Simulation summary

Calculations on PbMg₈Cd₃S₁₂ (space group P1, no. 1) with G0W0@r2SCAN yield a calculated smallest vertical QP gap minus fundamental QP gap (G₀W₀ without e–h interaction) of 0.33 eV.